DFT results

| formula | system | theory | remark | Ga 1s binding energy shift in the initial-state approximation, relative to the Ga mean in the pristine film [eV] | initial-state chemical shift of the Ga 1s XPS binding energy from the same atom's defect-free value [eV] |
|---|---|---|---|---|---|
| InGaZnO₄ in the amorphous state | Ga atom (bonded to 5 O; 2.99 Å from the defect) at an O vacancy holding two H (charge 0; as two H on metals; the missing O was bonded to 2 In, 1 Ga and 1 Zn; nearest metals Ga at 2.1 Å, In at 2.2 Å, Zn at 2.3 Å, In at 2.5 Å and Zn at 3.2 Å) | DFT (r2SCAN) | not checked against measurements; a learned potential made the glass; with the core hole its sign may differ | 0.03 | 0.01 |
| Ga₂O₃ in the amorphous state | Ga atom (bonded to 4 O; 3.01 Å from the defect) at interstitial H (charge +1; as a hydroxyl; nearest metals Ga at 2.5 Å, Ga at 2.6 Å, Ga at 2.9 Å, Ga at 3.0 Å and Ga at 3.3 Å) | DFT (r2SCAN) | not checked against measurements; a learned potential made the glass; without the cell's charged background, about 0.2 eV higher per unit of positive charge; with the core hole its sign may differ | 0.39 | 0.07 |
| amorphous oxide of In and Ga in the atomic ratio 3:1 | Ga atom (bonded to 4 O; 2.78 Å from the defect) at interstitial H (charge -1; as H on metal; nearest metals In at 1.8 Å, In at 2.0 Å, Ga at 2.8 Å, In at 3.0 Å and Ga at 3.1 Å) | DFT (r2SCAN) | not checked against measurements; a learned potential made the glass; usually not the lowest form at this charge; without the cell's charged background, about 0.2 eV higher per unit of positive charge; with the core hole its sign may differ | -0.30 | -0.18 |
| non-crystalline In–Ga–Zn oxide with [In]:[Ga]:[Zn] = 1:3:6 | Ga atom (neighbours O at 1.85, 1.88 and 1.96 Å; H at 1.55 Å; nearest metal Zn at 2.75 Å; 1.55 Å from the defect) at an O vacancy holding two H (charge 0; as two H on metals; the missing O was bonded to 1 Ga and 3 Zn; nearest metals Zn at 2.0 Å, Zn at 2.1 Å, Ga at 2.6 Å, Zn at 2.8 Å and Zn at 3.3 Å) | DFT (r2SCAN) | not checked against measurements; a learned potential made the glass; with the core hole its sign may differ | 0.65 | 0.34 |
| amorphous In-Ga-Zn oxide (In:Ga:Zn = 1:3:2) | Ga atom (bonded to 4 O; 3.94 Å from the defect) at an O vacancy holding one H (charge -1; as H on metal; the missing O was bonded to 2 In, 1 Ga and 1 Zn; nearest metals In at 2.0 Å, In at 2.2 Å, Ga at 2.2 Å, Zn at 2.3 Å and Ga at 3.5 Å) | DFT (r2SCAN) | not checked against measurements; a learned potential made the glass; metals trap two of the electrons, and in HSE06 such forms are almost never as stable as charge +1; without the cell's charged background, about 0.2 eV higher per unit of positive charge; with the core hole its sign may differ | -0.42 | -0.02 |
| amorphous oxide of In and Ga in the atomic ratio 1:2 | Ga atom (bonded to 4 O; 3.84 Å from the defect) at an O vacancy (charge +2; the missing O was bonded to 1 In and 2 Ga; nearest metals Ga at 2.1 Å, In at 2.1 Å, Ga at 2.2 Å, Ga at 2.6 Å and Ga at 3.4 Å) | DFT (r2SCAN) | not checked against measurements; a learned potential made the glass; includes a lasting rearrangement of the glass; without the cell's charged background, about 0.2 eV higher per unit of positive charge; with the core hole its sign may differ | 0.04 | -0.06 |